Crystal  Symmetry  Case  Functional  Result
Hg5S4Te  I-4m2, tetragonal  +3% biaxial strain in the (100) plane  DFT (LDA)  ΔE vs. the undeformed cell 12.54 meV per atom; avg. in-plane stress (+ = tension) 2.547 GPa
sodium vanadium nitride (Na3V6N11)  P4bm, tetragonal  -1% uniaxial strain along [100]  DFT-PBEsol  cell volume per atom 13.8 Å³ per atom
Ge2Sb2Te5  Cm  +2.4% uniaxial strain along [001]  PET-OMat-S (machine-learned potential)  ΔE vs. the undeformed cell 2.636 meV per atom; uniaxial tensile stress (negative in compression) 1.010 GPa
Fe-Pt-Pd-Ni compound FePtPdNi  Pmm2, orthorhombic  +3.6% biaxial strain in the (001) plane  DFT-PBE  theoretical band gap 0.00 eV